First-principles data

formula & space group & system & theory & remark & result \\
\hline
AuCuLa₂ & Amm2 & - & HSE06 & - & density of states within about 0.2 eV of the Fermi level 0.610 states/eV per atom; mean Fermi velocity 3.916 10⁵ m/s \\
CoSi & Pnma & - & HSE06 & - & volume 11 Å³ per atom \\
gamma-WO₃ & - & -2% [100] uniaxial strain & r2SCAN & - & lowest optical phonon at the zone centre (negative if imaginary) 36.78 cm⁻¹ \\
BSeCl & Amm2 & uniaxial [010] strain of +2%, laterally clamped & HSE06+D3 & without LO-TO splitting & highest zone-center phonon 1014 cm⁻¹ \\
HgMgSe2 & Cm & at 4 GPa & optB88-vdW & - & theoretical smallest direct gap 0.775 eV \\
ScGaAl2N4 & Cmmm & +1.5% uniaxial strain along [100], other dimensions held & PET-OMAD-S (machine-learned potential) & - & energy relative to the unstrained cell 3.160 meV/atom; uniaxial stress, positive in tension 6.958 GPa \\
FeCa₂O₃ & Immm & - & LDA & - & volume 12 Å³ per atom \\
CaNaRb₂F₆ & Fm3̄m & - & HISS & without LO-TO splitting & highest zone-center phonon 399 cm⁻¹ \\
ordered In₀.₂Al₀.₈N & R3̄m & ε_biax = +1.6% in the (0001) plane & r2SCAN & - & volume 9 Å³ per atom \\
TiSr₂O₃F₂ & P4/nmm & - & r2SCAN & - & lowest optical phonon at the zone centre (negative if imaginary) 53.79 cm⁻¹; mean electronic relative permittivity 3.400; long-wavelength refractive index (mean over directions) 1.844; birefringence (extraordinary less ordinary index) -0.148 \\
CuAuCo & P3m1 & ε_biax = +3% in the (112̄0) plane & WC & - & volume 14 Å³ per atom \\
CuAu-I ordered In₀.₅Ga₀.₅As & P4̄m2 & - & PBEsol & - & volume 25 Å³ per atom \\
BiCd₂MgClI₂ & Pm & - & MACE-MPA-0 (machine-learned potential) & - & volume 40 Å³ per atom \\
Cd₄SnS₂Te₃ & R3m & - & HSE06 & - & formation energy -0.5 eV per atom \\
Al₂ScRhS₆ & R3̄ & - & HSE06 & - & electron effective mass 0.79 electron masses \\
SnGeSi2O8 & C2/m & - & r2SCAN & - & hole mass (harmonic mean over directions) 1.328 m_e; shear modulus (Hill average) 160.9 GPa; Young's modulus (Hill average) 403.1 GPa; Poisson's ratio (Hill average) 0.253; longitudinal speed of sound in a polycrystal 9.274 km/s \\
NiGe & P4/nmm & - & LDA & - & lowest optical phonon at the zone centre (negative if imaginary) 124.4 cm⁻¹ \\
CsIrSe2 & P63/mmc & - & PET-MAD-S 1.6 (machine-learned potential) & - & bulk modulus 60 GPa \\
WRuIr2 & Amm2 & - & r2SCAN+SOC & - & volume 14 Å³ per atom \\
Al₂Ga₅As₄Sb₃ & R3m & - & r2SCAN+D4 & - & theoretical band gap 0.0 eV \\
ZnCaSr & P4/nmm & - & HSE06 & - & formation energy -0.1 eV per atom \\
Ru₂C & Pnnm & - & MACE-MPA-0 (machine-learned potential) & doubtful: it relaxed to a cell whose proportions differ from the given one's by over 8% & lowest optical phonon at the zone centre (negative if imaginary) 78.68 cm⁻¹ \\
InGeTe₂ & R3̄m & -0.5% [11̄00] uniaxial strain & r2SCAN+SOC & - & theoretical band gap 0.0 eV \\
K5NCl2 & R-3m & - & PBEsol & - & bulk modulus 15 GPa \\
NiTi & P21/m & +1% uniaxial strain along [100] & PBEsol & - & lowest optical phonon at the zone centre (negative if imaginary) 153.8 cm⁻¹ \\
ordered Cd₀.₄Hg₀.₂Zn₀.₄Te & R3m & - & r2SCAN & - & electron effective mass 0.07 electron masses \\
Pd₂TiSc & P4/mmm & - & r2SCAN+rVV10 & - & volume 17 Å³ per atom \\
Bi₃AuCu & P2₁/m & - & PBEsol & without LO-TO splitting & highest zone-center phonon 177 cm⁻¹ \\
Mo₂TaSi₂C₅ & P3m1 & - & r2SCAN & - & formation energy 0.1 eV per atom \\
RuLaBa₂O₆ & R3̄ & uniaxial [0001] strain of +2%, laterally clamped & PBEsol & not the ground state; without LO-TO splitting & highest zone-center phonon 715 cm⁻¹ \\
Ti3S2Se4 & P3m1 & +1% biaxial strain in the (0001) plane & rVV10 & without LO-TO splitting & highest zone-center phonon 329 cm⁻¹ \\
Zr5VC6 & P-3m1 & - & PET-OMat-S (machine-learned potential) & - & formation energy -0.8 eV per atom \\